Simulation summary

r2SCAN+rVV10 gives an O atom (in C5CrO5; bonded to C; O-C 1.15 Å) of the adsorbed product of the step Cr(CO)6 → Cr(CO)5* + CO on hydroxylated monoclinic HfO2(-111), with 2.3 terminal OH and 2.3 bridging OH per nm² (coverage 0.76 per nm²) (remark: the product may have lower forms) a z − z(top heavy atom of the adsorbate-free surface) of 4.6 Å.

HSE06 on r2SCAN geometries gives an O atom (bonded to 1 Ga and 3 Zn at 1.82 to 2.07 Å) in non-crystalline In–Ga–Zn oxide with [In]:[Ga]:[Zn] = 1:3:6 (quenched structure 6, no defects) (remark: such values missed their lab check; a learned potential made the glass; the sign means little, as η is near 1) a ¹⁷O NMR quadrupolar coupling parameter C_Q of -2.14 MHz.

r2SCAN gives PtAl2 intermetallic (Fm-3m) (fluorite phase, compressive loading parallel to [100], uniaxial stress condition) a frequency of the softest non-translational phonon mode in a small supercell under 8% compressive strain (negative values denote imaginary modes) of 1.64 THz and a frequency of the softest non-translational phonon mode in a small supercell under 10% compressive strain (negative values denote imaginary modes) of 1.42 THz.

r2SCAN gives In2O3 in the Ia-3 structure with 1.56% substitution of In by La (4.8×10²⁰ cm⁻³) (neutral dopants periodically arranged on sites of symmetry 2 with 6-fold oxygen coordination, undoped lattice constants from r2SCAN, SOC omitted) (remark: not checked against measurements; another form is close in energy, and other methods may prefer it) an EV(doped) − EV(undoped) with the host cores aligned of -0.009 eV, a Bloch character retained by the valence band edge of 98 %, a fraction of the valence band edge state on lanthanum of 1.2 %, a doping-induced conduction band edge shift (aligned at the host cores) of 0.059 eV, a Bloch spectral weight of the CB edge of 97 % and a fraction of the conduction band edge state on lanthanum of 0.2 %.

RPBE on rescaled r2SCAN geometries predicts that the V_C–He complex in titanium aluminum carbide (Ti2AlC) (P63/mmc) (remark: not checked against measurements) has a log10 of the vacancy-to-host-atom ratio at which half of the helium is trapped at 100 °C of -1.8, a log10 of the vacancy-to-host-atom ratio at which half of the helium is trapped at 400 °C of -1.1 and a log10 of the vacancy-to-host-atom ratio at which half of the helium is trapped at 800 °C of -0.8.

TASK predicts that interstitial H near the interface of ZrO2/SiO2 on Si(001) (depth 0.7 Å in the amorphous SiO2, from interface 2 (the first interface between SiO2 and ZrO2), 1 O neighbours in charge state +1, 1 Zr in charge state -1) (remark: one site in one model; one charge is only metastable; the H stays a proton, with its electrons on the stack's own atoms; the same calculation in HSE06 missed its lab check) has a thermodynamic transition level ε(+1/0) relative to the Si valence band maximum of 2.60 eV.

RPBE on r2SCAN geometries gives solute Ta atoms in molybdenum nitride (MoN) (Pnma) (element-rich limits at μi = μi(pure element) or where a vacancy formation energy reaches zero, other compounds neglected) (remark: the same calculation in r2SCAN missed its lab check; the perfect host can distort, which makes this less sure; this route is in doubt) an equilibrium activation energy for diffusion by the Mo vacancy mechanism, relative to its most stable site (Mo-rich limit) of 3.15 eV and an equilibrium Ea for Mo-vacancy-assisted diffusion from the ground-state site, N-rich of 2.71 eV.

r2SCAN ΔSCF on r2SCAN+rVV10 geometries predicts that an I atom (bonded to 4 Ta of the surface; one of 2 alike) of reacted SiH2I2 (split into SiH (on Ta), H (on Ta) and 2 × I (on Ta)) on adsorbate-free Ta(110) (coverage = 0.81/nm2) (remark: not checked against measurements; other products may be lower) has an I 3d5/2 binding energy shift relative to I bonded to Si in gas-phase SiH2I2 (work function of the adsorbate-free surface added) of -1.32 eV, an I 3d5/2 BE shift, initial-state part (adsorbate-free surface WF added, reference: I bonded to Si in gas-phase SiH2I2) of 1.49 eV and an electronic relaxation part of the work-function-corrected iodine 3d5/2 XPS shift vs. I attached to Si in SiH2I2 vapour (Φ of the adsorbate-free surface added) of -2.81 eV.

ωB97M-V//r2SCAN+rVV10 predicts that the etch reaction MgF2(s) + CH3SH(g) → MgF(SCH3)(g) + HF(g) of MgF2(s) (P42/mnm) (remark: only r2SCAN+rVV10 has a lab check's verdict) has a ΔE_overall per atom removed of 4.87 eV.

transition-state theory on r2SCAN+rVV10 predicts that the etch step (*NH)(*O)Si(OH)2 + H2O(g) → (*O)Si(OH)3 + *NH2 (H2O breaking the Si-N back bond; once the site has reacted with 1 H2O) on amorphous Si2N2O terminated with 1.7 NH2, 3.4 OH and 3.4 NH groups per nm² (reaction site: Si, initial bonds to O: 1.62, 1.63 and 1.66 Å, to N: 1.71 Å, bond broken: 1.71 Å, cell area: 1.18 nm²) (remark: this method missed its lab check on barriers; its edge-sharing tetrahedra may be unusually reactive; one patch of a glass that a learned potential made; one site of one small amorphous model; the surface is metastable, as it has a lower form) has a log10 of the reaction rate per free site in s⁻¹ from the gas phase at 1 Torr and 250 °C of -10.9, a log10 of the reaction rate per free site in s⁻¹ from the gas phase at 1 Torr and 600 °C of -5.7, a log10(k/s⁻¹) for barrier crossing from the adsorbed state at 25 °C of -21.8, a log10(k/s⁻¹) for barrier crossing from the adsorbed state at 250 °C of -7.2 and a log10(k/s⁻¹) for barrier crossing from the adsorbed state at 600 °C of 0.5.

LAK with a full core hole on r2SCAN geometries predicts that an O atom (neighbours Zn at 1.95 Å (which has 4 O), Ga at 1.98 Å (5 O), Zn at 2.08 Å (4 O), In at 2.48 Å (6 O)) in non-crystalline In–Ga–Zn oxide with [In]:[Ga]:[Zn] = 1:1:2 (non-defective cell, melt-quench realization 6, spectrum broadened by 1 eV, photon energies calibrated using the experimental ZnO peak) (remark: not checked against measurements; a learned potential made the glass) has an O K-edge absorption cross section at the 1st of 2 peaks of 1.19 Mb and an O K-edge XAS peak cross-section (peak 2 of 2) of 0.40 Mb.

harmonic transition-state theory on r2SCAN+rVV10//rev-vdW-DF2 predicts that the reaction Ir(MeCp)(cod)* → Ir(cod)* + (MeCp)* on Ir(211) precovered with 7.7 O per nm² (1.82 nm² cell, cod: 1,5-cyclooctadiene) (remark: the same calculation in rev-vdW-DF2 missed its lab check on clean surfaces' barriers; may be too fast, as any rise to the separated fragments isn't counted) has a log10(reaction probability per collision from the gas) at 300 °C, site blocking by the layer ignored of 0.0.

binary-encounter-Bethe (BEB) theory on Hartree-Fock orbitals with an ωB97M-V threshold predicts that gaseous P(NEtMe)2(OH) (name: bis(ethylmethylamino)(hydroxy)phosphine) (remark: not checked against measurements) has a Maxwell-averaged electron ionisation rate coefficient ⟨σv⟩ at Te = 2 eV of 7.6e-16 m³/s, a Maxwell-averaged electron ionisation rate coefficient ⟨σv⟩ at Te = 3 eV of 5.1e-15 m³/s, a Maxwell-averaged electron ionisation rate coefficient ⟨σv⟩ at Te = 5 eV of 3.1e-14 m³/s and a Maxwell-averaged electron ionisation rate coefficient ⟨σv⟩ at Te = 10 eV of 1.6e-13 m³/s.

PBEsol on r2SCAN geometries gives vacancy-assisted Pd migration in zirconium boride (ZrB2) (P6/mmm) (on the Zr sublattice, in a pair with one Zr vacancy) (remark: not checked against measurements; may not be converged with the cell's size) an impurity–vacancy binding energy (positive if attractive) of 0.22 eV.

r2SCAN on HSE06 geometries gives the complex formed by a substitutional Ge impurity at the Ga site and a substitutional Mg impurity at the Ga site (GeGa–MgGa) in monoclinic Ga2O3 (charge +1, spin 1/2, on the Ga site with 4 O at a mean 1.84 Å and the Ga site with 6 O at a mean 2.00 Å, about C1 symmetry, nucleus: Ga with 4 O at 1.82 to 1.91 Å, 3.25 Å from the atom with the most spin) (remark: the sign means little, as η is near 1) a ⁶⁹Ga nuclear quadrupole coupling eQV_zz/h of 24.2 MHz.

r2SCAN+rVV10//rev-vdW-DF2 predicts that atomic H adsorbed on Si-terminated tetragonal MoSi2(112) precovered with 7.3 H per nm² (1.65 nm² cell) (remark: the same calculation in rev-vdW-DF2 missed its lab check on clean surfaces; the clean surface's cell may differ in width) has a ΔΔE_ads vs. clean surface (positive = weaker binding) of 0.26 eV.

PBEsol on HSE06 geometries predicts that C on Si's site next to Ti on Si's site in beta-Si3N4 (P63/m) (charge -3, spin 1/2, about C1 symmetry, nucleus: Si with 4 N at 1.70 to 1.76 Å, 2.95 Å from the atom with the most spin) (remark: the isotropic part lacks core polarization) has a ²⁹Si isotropic hf coupling (Axx + Ayy + Azz)/3 of -8.97 MHz and an anisotropic ²⁹Si hyperfine constant b (A∥ = a + 2b) of -0.93 MHz.

ωB97X-D3(BJ) predicts that gaseous RhH2Cl(PF3)3 has a net dipole moment of 3.55 D.

PBE0-D3(BJ)/SMD//B3LYP-D4 gives the reaction H2O2 + SiH2(OH)(SiH3) → H2O + SiH(OH)2(SiH3) in aqueous solution (solutes in molecular (undissociated) form, 1 M in pure water, implicit solvation only) (remark: checked against only a few measurements) a ΔrG(25 °C) of -428.8 kJ/mol.

r2SCAN on HSE06 geometries gives the complex formed by a substitutional F impurity at the O site and a substitutional N impurity at the O site (FO–NO) in zircon-type ZrSiO4 (charge +1, spin 1/2, about Cs symmetry, nucleus: F with 1 Si at 1.66 Å and 2 Zr at 2.34 to 2.61 Å, part of the defect, 2.61 Å from the atom with the most spin) a Voronoi atomic spin population ρ of -0.001 electrons.

B3LYP-D4/C-PCM predicts that the third transition state in the aqueous cleavage of the Si-N bond of Si(SiH3)2(NH2)-NHSiH3 (a cluster model of silicon-rich nitride) by HF2⁻ (3 further explicit waters, etchant at 1 mol/L, associative path; at this point: H transfer) has a Si(central)–N(leaving) bond length of 1.939 Å and an imaginary frequency (absolute value) of 1029 1/cm.

TASK predicts that Zn on Al's site near the interface of amorphous Al2O3 on amorphous InGa3Zn2O8 (2.0 Å into the amorphous Al2O3 from interface 2, at a site bonded to 4 O) (remark: one site in one model; involves a charge at which the stack's own anions bond to each other; not converged with the cell's size; the same calculation in HSE06 missed its lab check) has a spacing of the (q/q−1) and (q+1/q) charge transition levels, U_eff = ε(q/q−1) − ε(q+1/q), at q = 0 of 0.31 eV.

HSE06 on r2SCAN geometries predicts that a Zn atom (bonded to 3 O and 1 H; to 4 O without the defect; 1.74 Å from the defect) at an O vacancy holding one H (charge +1; as H on metal; the missing O was bonded to 1 In, 1 Ga and 1 Zn; nearest metals Ga at 1.7 Å, Zn at 1.8 Å, In at 2.3 Å, Zn at 3.4 Å and In at 3.5 Å) in non-crystalline In–Ga–Zn oxide with [In]:[Ga]:[Zn] = 5:1:3 (remark: such values missed their lab check; a learned potential made the glass; the sign means little, as η is near 1) has a ⁶⁷Zn quadrupolar coupling constant C_Q of -21.1 MHz.

HSE06 gives Rh on In's site in InAlP2 (P-4m2) (with the pure elements as reservoirs) (remark: a hybrid suits this metal reservoir poorly; not checked against measurements) a formation energy E_f of the defect with charge -2 for a Fermi level at the top of the valence band of 4.38 eV.